Q: What does HSEsol give for the vacancy–H complex (V_{In}–H_{i}) in monoclinic IGZO (space group P2/m, No. 10) (ordered cations, ground-state configuration in each charge state) (remark: not checked against measurements)?
A: The (1−/2−) charge transition level above the VBM is 1.16 eV, the rate of change with pressure of ET − EV for the (-1/-2) level is -5 meV/GPa and the d[EC − ε(-1/-2)]/dP is 27 meV/GPa.

Q: What does LC-ωPBE-D3(BJ)/SMD//B3LYP-D4 give for the solution reaction H2O2 + Zr(OH)3(OHf(OH)3) → Hf(OH)3(OOH) + Zr(OH)4 (solvent: water) (un-ionized molecules at 1 M in pure water, without explicit solvation) (remark: checked against only a few measurements)?
A: The change in Gibbs energy on reaction at 25 °C is 5.6 kJ mol⁻¹.

Task: estimate the LAK on r²SCAN geometries result for an In atom (bonded to 6 O at 2.07 to 2.54 Å) in amorphous oxide with a metal composition of In:Ga:Zn = 5:1:3 (non-defective cell, melt-quench realization 4) (remark: such values missed their lab check, which had only other elements; a learned potential made the glass; the sign means little, as η is near 1).
Answer: nuclear quadrupole interaction constant C_Q(¹¹⁵In) 211 MHz

Task: estimate the r²SCAN+rVV10//rev-vdW-DF2 result for MoO2Cl2 adsorbed on Mo(110) precovered with 10.7 NH per nm² (1.12 nm² cell) (remark: the same calculation in rev-vdW-DF2 missed its lab check on clean surfaces; the layer rearranges into a higher form than its reference, and a lower one may exist).
Answer: adsorption energy, with more negative values meaning stronger binding -3.17 eV

Task: estimate the ωB97M-V//ωB97X-D3(BJ) result for the initial complex formed between IrF6 and SiCl2 in the gas phase en route to the insertion product Ir(SiCl2F)F5 (spin multiplicity 4) (remark: not checked against measurements; strong spin-orbit coupling is left out).
Answer: H − H(separated reactants) at 298 K -230.8 kJ mol⁻¹

Q: What does optB88-vdW//rev-vdW-DF2 give for the reaction Ru(cod)(CO)3(g) + 8 NH3(g) → Ru(s) + 8 HCN(g) + 3 CO(g) + 14 H2(g) (cod: 1,5-cyclooctadiene) (remark: this method missed its lab check, putting depositions too far uphill)?
A: The electronic contribution to the reaction energy is 19.13 eV, the free energy change of the reaction at 200 °C, 1 bar of each gas is 5.18 eV, the free energy change of the reaction at 300 °C, 1 bar of each gas is 2.99 eV and the free energy change of the reaction at 400 °C, 1 bar of each gas is 0.76 eV.

Q: What does PBEsol on HSE06 geometries give for a F atom occupying an O lattice site (FO) in rutile (titanium dioxide) (charge 0, spin 1/2, about Cs symmetry, nucleus: Ti with 6 O at 1.92 to 2.00 Å, 3.5 Å from the atom with the most spin) (remark: hardly checked against measurements for such a metal; the orbital term is left out, and may be large)?
A: The axial component of the ⁴⁷Ti hyperfine tensor, (A∥ − a_iso)/2 is -0.49 MHz.

Q: What does a collision-limit estimate on r²SCAN-D4//PBE0-D3(BJ) give for the gas-phase reaction [Sc(NCO)3]2 → 2 Sc(NCO)3 (remark: not checked against measurements)?
A: The log10 of the upper limit to the high-pressure-limit rate constant (s⁻¹) at 200 °C is -4.2, the log10 of the upper limit to the high-pressure-limit rate constant (s⁻¹) at 300 °C is -0.1 and the log10 of the upper limit to the high-pressure-limit rate constant (s⁻¹) at 400 °C is 2.8.

Task: estimate the r2SCAN result for a Fe atom occupying a Si lattice site (FeSi) in 3C-silicon carbide (space group F-43m, No. 216) (charge state q = 0).
Answer: Fe–C interatomic distance (4 closest C neighbours) 1.90 Å and force constant k of the Fe–C stretch (4 nearest C atoms) 9.5 eV/Å²

Q: What does optB88-vdW//rev-vdW-DF2 give for the elementary step *AlH2(N(CH3)2) → *AlH2 + *N(CH3)2 on the Al termination of Al3Ti(110) (remark: this method puts whole depositions too far uphill)?
A: The reaction energy with each species adsorbed separately is 0.31 eV.

Q: What does transition-state theory on optB88-vdW//r²SCAN+rVV10 give for tetrakis(dimethylamido)hafnium adsorbed on a full inhibitor layer of acetic acid (bound by AcOH → C2H3O2* + ½ H2; 6.8 per nm²), less one molecule per cell, on bare Co(0001) slab (1.47 nm² supercell) (remark: not checked against measurements; the inhibitors move aside, over an unknown barrier; with estimated vibrations)?
A: The log10 of the rate coefficient for molecular desorption in s⁻¹ at 150 °C is 8.6, the log10 of the rate coefficient for molecular desorption in s⁻¹ at 250 °C is 10.6 and the log10 of the rate coefficient for molecular desorption in s⁻¹ at 350 °C is 12.0.

Q: What does r²SCAN with HSE06 band edges give for a Mn atom occupying a Ge lattice site (MnGe) in zinc-blende GeSi (remark: this method missed its lab check on levels)?
A: The zero-phonon transition energy for hole capture by the q = -1 defect is 0.57 eV.

Task: estimate the r²SCAN+rVV10 with PBEsol's Born charges and ε∞ result for TiO2 with a rutile-type crystal structure ((101) film strained 50% of the way to the lattice of RuO2, space group P21/c, the ideal rutile cell's axes, single domain at 0 K and fixed strain) (remark: this method missed its lab check; undoped rutile TiO2 comes out much too soft).
Answer: secant permittivity along the film normal between ±1 MV/cm 258, electric-field-induced polarisation normal to the film plane at 1 MV/cm 22.78 μC/cm² and electrostatic energy density stored at 1 MV/cm along the film normal 9.96 J/cm³

Task: estimate the ωB97X-D3(BJ) result for the pre-reaction complex of the gas-phase protolysis BCl3 + CH3CH(CH3)OH → BCl2OCH(CH3)2 + HCl (total electron spin 0).
Answer: d(B–Cl) for the bond broken by the reaction 1.82 Å, bond order (Mayer) of the B–Cl bond broken on going from reactants to products 1.18, d(H–O) for the bond broken by the reaction 0.97 Å, bond order (Mayer) of the H–O bond broken on going from reactants to products 0.90, d(B–O) for the bond formed by the reaction 1.59 Å and B-O MBO (bond formed on reaction) 0.73

Q: What does ωB97X-D3(BJ) give for gaseous HfCl4(CO)⁺ (doublet, cation of: carbonyltetrachlorohafnium)?
A: The Hirshfeld charge of the hafnium atom is 0.69 e, the Hirshfeld q_min(Cl) is -0.06 e, the maximum Hirshfeld partial charge among the Cl atoms is 0.10 e, the sum of Hirshfeld atomic charges over the CO ligand is 0.26 e, the integrated spin density on the Hf atom (Hirshfeld partitioning) is 0.00 and the minimum stockholder (Hirshfeld) spin population at an individual Cl atom is 0.00.

Q: What does HSE06-D3(BJ)//r²SCAN+rVV10 give for the reaction Sn-O-H* + HfCl4 → Sn-O-HfCl3* + HCl (next cycle's ligand exchange; following O-H* + SnCl4 → O-SnCl3* + HCl and then O-SnCl3* + H2O → O-SnCl2(OH)* + HCl and then O-SnCl2(OH)* + H2O → O-SnCl(OH)2* + HCl and then O-SnCl(OH)2* + H2O → O-Sn(OH)3* + HCl; the grafted Sn is bonded to one O and one OH of the surface) on α-cristobalite SiO2(101) with 4.9 single silanols per nm² (1.63 nm² cell) (remark: not checked against measurements)?
A: The adsorption energy before reaction (negative if bound) is -1.86 eV, the E_rxn (separated products vs. separated reactants) is -0.38 eV, the energy of reaction from isolated reactants to isolated products, at the best site identified is -0.65 eV, the pre-desorption reaction energy, from separated reactants to adsorbed products is -0.78 eV and the desorption energy of the gaseous product is 0.40 eV.